First-principles data

Compound; Case; Method; Remark; Result
bare Co(0001); "Al atom (in CH3Al; bonded to C, and to 3 Co of the surface) of reacted AlMe3 (split into CH3Al (on Co) and 2 × CH3 (on Co)), coverage 1.19 per nm²"; r2SCAN ΔSCF on r2SCAN+rVV10 geometries; "not checked against measurements; other products may be lower"; "core-level Al 2p3/2 binding-energy shift (relative to Al bonded to 3 C in gaseous AlMe3, after adding the adsorbate-free surface's work function) -1.82 eV; initial-state part of the Al 2p3/2 shift (relative to Al bonded to 3 C in gaseous AlMe3, after adding the adsorbate-free surface's work function) 1.76 eV; final-state (screening) part of the Al 2p3/2 shift (relative to Al bonded to 3 C in gaseous AlMe3, after adding the adsorbate-free surface's work function) -3.58 eV"
AlN(0001) with a 3:4 ratio of adsorbed F to top-layer Al; "surface Al atom (bonded to 3 N, and to Cl of the adsorbate; 1.8 Å below the adsorbate-free surface's top heavy atom) beside reacted AlCl3 (split into AlCl2 (on Al and F) and Cl (on Al)), adsorption density 1.00 nm⁻²"; HSE06 ΔSCF on r2SCAN+rVV10 geometries; "its lab check passed, but had no case like this; the slab has an unscreened polarization field; the slab's own field lowers the top's lines by roughly 0.55 eV against the substrate's; other products may be lower"; ΔEB(Al 2p3/2) relative to the substrate line 0.35 eV